DFT results

Calculations on interstitial Ru in InAlP2 (space group P-4m2) with hybrid DFT (HSE06) (remark: a lower state may be missing; this method missed its lab check) yield a highest stable charge of 2 e.